Task: estimate the RPBE on r²SCAN geometries result for interstitial W diffusion in TaC (tantalum carbide) (space group Fm-3m) (remark: not checked against measurements).
Answer: 3D migration barrier 0.56 eV and transition-state solution energy of W, highest saddle, vs. elemental bulk W 11.77 eV

Q: What does DFT (PBEsol) give for interstitial Ge in HfZrO4 (space group Pc) (an ordered alloy, in the lowest form on its migration path) (remark: a rival form or path lies close; not checked against measurements)?
A: The relaxation volume in charge state +4 with the Fermi level at the valence band maximum is 19.9 Å^3 and the Ω_rel for q = +4 with EF at the conduction-band minimum is 28.9 Å^3.

Task: estimate the hybrid DFT (HSE06) result for wurtzite ZnO with 2.08% of the anions replaced by S (no external stress, supercell composition Zn48O47S) (remark: not checked against measurements).
Answer: unit-cell dimension a 3.260 Å and c-axis length 5.242 Å

Q: What does scalar-relativistic r²SCAN give for an isolated neutral N–I atom pair (sign convention: + for a positive I end, state: lowest found)?
A: The dipole at 0.5 Å internuclear separation is 2.60 D, the dipole at 0.6 Å internuclear separation is -1.19 D, the dipole at 0.7 Å internuclear separation is -1.95 D, the dipole at 0.8 Å internuclear separation is -2.28 D, the dipole at 0.9 Å internuclear separation is -1.84 D and the dipole at 1 Å internuclear separation is 0.27 D.

Task: estimate the r²SCAN+rVV10 result for HfI4 adsorbed on a full inhibitor layer of bis(dimethylamino)dimethylsilane (bound by SiMe2(NMe2)2 + H* → SiC4H12N* + C2H7N; 1.7 per nm²), less one molecule per cell, on amorphous HfO2 with 6.7 OH per nm² (1.19 nm² cell) (remark: one patch of a glass that a learned potential made).
Answer: d_min(Hf_molecule–O_surface) 2.18 Å, vertical distance of the precursor's Hf above the undisturbed layer's highest heavy atom -1.8 Å and q_Bader of the adsorbed molecule 0.00 e

Q: What does DFT-LDA give for TiO2:Pb (rutile, 1 Pb_Ti + 1 V_O in 8 f.u.) (most stable configuration found, cell and ions fully relaxed, Cm symmetry, ideal rutile axes (a ≤ b)) (remark: the same calculation in r2SCAN+rVV10 missed its lab check; the rutile cell is partly reconstructed; the cell is polar, so this may be a frozen ferroelectric's response; undoped rutile TiO2 comes out much too soft)?
A: The soft phonon frequency for polarization along a is 130 cm⁻¹, the soft phonon frequency for polarization along b is 130 cm⁻¹, the frequency of the soft mode polarized along c is 157 cm⁻¹, the relative weight of the soft mode in the phonon part of the permittivity (E ∥ a) is 0.14, the ratio of the soft-mode dielectric strength to the ionic permittivity along b is 0.14 and the soft-mode fraction of the ionic dielectric tensor component ε_ion,cc is 0.49.

Task: estimate the optB88-vdW//rev-vdW-DF2 result for Mo(321) with adsorbed AlF3 (remark: the same calculation in rev-vdW-DF2 missed its lab check on binding energies).
Answer: ΔG of adsorption at 200 °C and a pressure of 10 Pa, harmonic adsorbate model -1.42 eV, ΔG of adsorption at 300 °C and a pressure of 10 Pa, harmonic adsorbate model -1.17 eV and ΔG of adsorption at 400 °C and a pressure of 10 Pa, harmonic adsorbate model -0.93 eV

Q: What does HSE06 (relaxed in HSE06) give for interstitial F in amorphous InGaZnO4 (cooling rate of 270 × 10¹² K/s) (fluoride site at q = -1, bond lengths F–Zn 2.09 Å, F–In 2.17 and 2.23 Å, Fermi level at the CBM, relative to ½F2) (remark: a learned potential made the glass; not checked against measurements; one site in one model; includes a lasting rearrangement of the glass)?
A: The formation energy of the defect in the -1 charge state is -3.65 eV.

Q: What does rev-vdW-DF2 give for Ge substituting for one Al atom at a depth of 4.0 Å in Al-terminated Al3Ta(110) (remark: this method missed its lab check on pure metals)?
A: The reaction energy ΔE for host + Ge(s) → Ge-substituted host + Al(s) is 0.40 eV.

Q: What does r²SCAN-D4//ωB97X-D3(BJ) give for gaseous Sn(iPr)(NMe2) (name: (dimethylamido)(isopropyl)tin) (remark: not checked against measurements)?
A: The IE_v is 7.38 eV, the adiabatic ionisation energy is 6.99 eV, the EA_v is 0.40 eV, the EA (adiabatic) is 0.68 eV and the VDE of the anion is 0.92 eV.

Q: What does DFT (r2SCAN) give for an In atom (bonded to 6 O at 2.05 to 2.35 Å) in a-InGaZnO (In:Ga:Zn = 3:1:2) (no defects, quench #6) (remark: such values missed their lab check, which had only other elements; a learned potential made the glass)?
A: The QCC C_Q for In-115 is -290 MHz and the electric field gradient asymmetry parameter is 0.19.

Q: What does r²SCAN+rVV10 give for AlN (wurtzite), Ca content 4.17% and V content 2.08% of cation sites (unstressed single-domain crystal, disorder represented by a single Al45Ca2VN48 quasirandom cell)?
A: The clamped-ion e33 is -0.46 C/m², the ion-relaxation contribution to e33 is 2.00 C/m² and the clamped-ion elastic constant C33 is 449 GPa.

Q: What does r²SCAN-D4//ωB97X-D3(BJ) give for neutral loss of O2CH on electron ionization of gaseous Ir(O2CH)3 (products: Ir(O2CH)2⁺ + O2CH + 2 e⁻) (remark: not checked against measurements)?
A: The thermochemical reaction threshold ΔE(0 K) is 11.78 eV.

Q: What does rev-vdW-DF2 give for the reaction Ru(chd)(CO)2* → Ru(chd)(CO)* + CO* on Ru(10-15) (chd: 1,3-cyclohexadiene)?
A: The transition-state Ru–C bond length for the bond being broken is 2.18 Å, the abs(ν_imag) at the TS, rigid slab is 52 cm⁻¹, the net QTAIM charge on the adsorbate in the transition state is -0.75 e and the ΔZPE‡ (forward) is -0.02 eV.

Q: What does DFT (r2SCAN) give for an In atom (bonded to 6 O; 3.76 Å from the defect) at interstitial H (charge +1; as a hydroxyl; nearest metals Ga at 2.4 Å, Zn at 2.5 Å, Zn at 2.6 Å, Zn at 2.8 Å and Ga at 2.9 Å) in a-InGaZnO (In:Ga:Zn = 1:1:2) (remark: not checked against measurements; a learned potential made the glass; without the cell's charged background, about 0.2 eV higher per unit of positive charge; with the core hole its sign may differ)?
A: The In 1s binding energy shift without final-state effects, relative to the In average in the defect-free film is 0.12 eV and the In 1s binding energy shift in the initial-state approximation, relative to the same atom without the defect is -0.01 eV.

Task: estimate the r²SCAN+rVV10 result for orthorhombic Pca2₁ ZrO2 with Ce on 12.5% of cation sites, the dopants ordered in consecutive neighbouring cation planes perpendicular to the polar phase's b axis (no external stress, supercell composition Zr28Ce4O64) (remark: not checked against measurements).
Answer: arithmetic mean of the Voigt and Reuss bulk moduli 209 GPa and modulus of rigidity (Hill average) 98 GPa